DFT results

Cd₂MnS₃ [P6₃mc] (+3% biaxial strain parallel to (11-20), zero out-of-plane strain) was studied in HSE06 (remark: not the ground state), where its magnetic moment equals 0.83 μB/atom.